Q: What does PBE0-D3(BJ)//ωB97X-D3(BJ) give for the gas-phase dissociative electron attachment e⁻ + Si(iPr)Cl2 → Si(iPr)Cl⁻ + Cl (remark: not checked against measurements)?
A: The thermochemical threshold at 0 K is 2.54 eV.

Q: What does PBEsol give for Ru-vacancy-assisted migration of Ru-site Cr in ruthenium (path: the lowest for long-range travel) (remark: a rival form or path lies close; this method missed its lab check)?
A: The migration volume (positive if pressure raises the barrier) is 2.1 Å3, the strain derivative of the migration barrier for biaxial strain in the (001) plane (tensile positive) is -73 meV/%, the (∂E_m/∂ε)_min over orientations, uniaxial stress along [100], tension positive is -59 meV/% and the highest change in migration barrier per unit tensile strain over all orientations, uniaxial stress along [100] is 17 meV/%.

Task: estimate the HSE06 on r²SCAN+rVV10 geometries result for the 180° domain wall on the (11-20) plane in wurtzite Al0.917Sc0.042Y0.042N (armchair inversion domain boundary, single random configuration of 240 sites) (remark: not checked against measurements).
Answer: domain wall energy 242 mJ/m² and mean ΔE_DW,mig (flat wall, single step) 276 mJ/m²

Q: What does ωB97M-V//ωB97X-D3(BJ) give for gaseous Ni(O)H⁻ (anion of: hydridooxonickel)?
A: The ground-state multiplicity is 3.

Q: What does PBEsol give for the (214) twin boundary in MoSi2 with the C11b structure (remark: not checked against measurements)?
A: The GB energy is 2.091 J/m^2.

Q: What does r²SCAN ΔSCF on r²SCAN+rVV10 geometries give for a Ti atom (bonded to 4 O, and to Ru of the surface) of intact adsorbed Ti(OMe)4 on bare RuAl(110) surface (adsorbed at an areal density of 1.00/nm²) (remark: not checked against measurements; less sure for a transition metal in a compound)?
A: The core-level Ti 2p3/2 binding-energy shift (relative to Ti bonded to 4 O in gaseous Ti(OMe)4, after adding the adsorbate-free surface's work function) is -2.72 eV, the initial-state part of the Ti 2p3/2 shift (relative to Ti bonded to 4 O in gaseous Ti(OMe)4, after adding the adsorbate-free surface's work function) is 0.57 eV and the final-state (screening) part of the Ti 2p3/2 shift (relative to Ti bonded to 4 O in gaseous Ti(OMe)4, after adding the adsorbate-free surface's work function) is -3.29 eV.

Task: estimate the transition-state theory on ωB97M-V//r²SCAN+rVV10 result for 1-hexene adsorbed on methylated amorphous SiO2 (a model of SiOCH), with 2.8 Si-CH3 and 1.4 OH per nm² (1.45 nm² cell, gas at 10 Pa) (remark: not checked against measurements; one patch of a glass that a learned potential made; the slab may have a lower form).
Answer: log10(θ) at adsorption-desorption equilibrium for the intact molecule, 250 °C, reactions ignored -7.0

Task: estimate the LAK on r²SCAN geometries result for an O atom (bonded to 3 In and 1 Ga at 1.92 to 2.18 Å) in amorphous oxide with a metal composition of In:Ga:Zn = 3:2:1 (sample 1, generated by quenching, no defect introduced) (remark: such values missed their lab check; a learned potential made the glass).
Answer: C_Q(¹⁷O) 2.09 MHz